* orthorhombic arsenic anhydride, n-type carriers: r2SCAN + spin-orbit coupling Seebeck coefficient at 300 K (doping 1e+18 per cm³) -379 μV/K, Seebeck coefficient at 300 K (doping 1e+19 per cm³) -191 μV/K, Seebeck coefficient at 300 K (doping 1e+20 per cm³) -58 μV/K
* rutile platinic oxide, n-type carriers: HSE06 + spin-orbit coupling highest power factor over relaxation time (300 K) 25 ×10¹⁰ W/(m K² s), highest power factor over relaxation time (600 K) 63 ×10¹⁰ W/(m K² s), highest power factor over relaxation time (900 K) 99 ×10¹⁰ W/(m K² s)